DFT results

## Li2BaSrAs2 [P-3m1]
N12 results
elastic-constant Debye temperature TD: 292.3 K

## Ga5P2As2Sb [No. 44]
GGA-PBEsol results
ΔHf: -0.3 eV atom⁻¹